DFT results

A Fe atom occupying a Ni lattice site (FeNi) in CoNiSn₄ [P4/mmm] (1 out of 4) was studied in PBE, where its ΔE_sub equals 1.07 eV.
TiSiCSn [P3m1] was studied in PBE, where its electronic density of states near the Fermi level (within about 0.4 eV) equals 0.798 states/eV per atom, its spin polarization P close to the Fermi level equals 19.84 % and its maximum site-projected spin moment equals 1.083 Bohr magnetons.
The (010) surface of Ni₂AlAs [Pmc2₁] (d_slab = 5.7 Å) was studied in PBE, where its mean distance to the closest neighbouring atom equals 2.357 angstrom, its separation of the film's two opposite outermost atomic planes equals 4.742 angstrom and its shortest interatomic contact equals 2.282 angstrom.
Within LDA, HfTaC2 [R-3m] is found to have an electronic density of states near the Fermi level (within about 0.4 eV) of 0.275 states/eV per atom.
The (100) surface of CdZn₂S₃ [I4̄m2] (d_slab = 7.9 Å) was studied in PBE+U (remark: doubtful: it includes the strain energy of another functional's geometry), where its surface energy equals 0.38 J m-2.
The (100) surface of CsLiTeO4 [I-4] (9.1 Å film) was studied in PBE, where its mean distance to the closest neighbouring atom equals 2.020 angstrom, its separation of the film's two opposite outermost atomic planes equals 8.603 angstrom and its shortest interatomic contact equals 1.827 angstrom.
Within PBE+D3(BJ), ordered GaTe₀.₇₅Se₀.₂₅ [P3m1] is found to have a unit-cell edge length a of 4.008 angstrom, a c-axis length of 16.46 angstrom, a theoretical density of 5.371 g cm⁻³, a mean distance to the closest neighbouring atom of 2.536 angstrom and a mean separation ⟨d⟩ between selenium and its 3 closest neighbors of 2.548 angstrom.
Within revPBE, the (112̄0) surface of PdInSn [P3m1] (d_slab = 6.8 Å) (remark: doubtful: it includes the strain energy of another functional's geometry) is found to have a surface energy of 0.51 J m-2.
The (010) surface of Ga3AlS6 [Cm] (3.7 Å film) was studied in PET-OMat-S+D3(BJ) (machine-learned potential), where its surface energy equals 0.50 J m-2.
ordered Mg₀.₅Cd₀.₅S [P3m1] was studied in r²SCAN, where its unit-cell edge length a equals 4.091 angstrom, its c-axis length equals 6.627 angstrom, its theoretical density equals 3.473 g cm⁻³, its mean distance to the closest neighbouring atom equals 2.474 angstrom and its shortest interatomic contact equals 2.449 angstrom.
Within r²SCAN, a sheet of Sb2Te3 (under -0.5% of biaxial strain in its plane) is found to have an EA of 3.93 eV.
Within r²SCAN, the (311) surface of NiCu₂ [Fm3̄m] (d_slab = 11.4 Å) is found to have a WF of 4.38 eV.